SiO2 in P6222 was studied in DFT-LDA, where its relative total energy (C2/c phase taken as zero) equals 48.25 meV/atom.